First-principles data

Formula & Symmetry & Theory & Energy of mixing from Cu2ZnSiSe3Te and Cu2ZnGeSe3Te in the Cm structure [meV/atom] \\
\hline
monoclinic Cu4Zn2SiGeSe6Te2 & Pm, No. 6 & PET-MAD-S 1.6 (machine-learned potential) & 0.829 \\